- monoclinic Ca3Pt4Si2 (calcium platinum silicide) (space group C2/m, no. 12), gallium substituting for silicon, 1 in 6: TM (remark: doubtful: it includes the strain energy of another functional's geometry) substitution energy 0.40 eV
- monoclinic K2YBiS4 (potassium yttrium bismuth sulfide) (space group P2/m, no. 10), neutral interstitial yttrium, 32-atom cell, from the pure elements: r2SCAN formation energy -0.69 eV
- La2ReO5 (space group I4/m): HSE06 calculated smallest direct gap 2.072 eV
- orthorhombic Y7Au2Te2 (yttrium gold telluride) (space group Imm2, no. 44), aluminum substituting for gold, 1 in 6: PBEsol substitution energy 1.14 eV
- monoclinic In3Ga2Al3P8 (indium gallium aluminum phosphide) (space group Cm, no. 8), ruthenium substituting for gallium (site 1 of 2), 1 in 4: r2SCAN (remark: doubtful) net spin moment of the cell 0.333 μB, largest spin moment on one atom 0.151 μB
- orthorhombic FrTl2F7 (francium thallium fluoride) (space group Cmmm, no. 65), neutral hydrogen interstitial, 30-atom cell: PBEsol net spin moment of the cell 1 μB, largest spin moment on one atom 0.733 μB
- orthorhombic Na3Ca2BiO6 (sodium calcium bismuth oxide) (space group Fddd, no. 70), neutral calcium vacancy, 24-atom cell, from the pure elements: r2SCAN formation energy 9.91 eV
- tetragonal TiNb2Cu intermetallic (space group P4mm, no. 99), neutral titanium-on-niobium antisite defect (next to 4 Cu, 8 Nb and 2 Ti), 32-atom cell, from the pure elements: r2SCAN formation energy -0.20 eV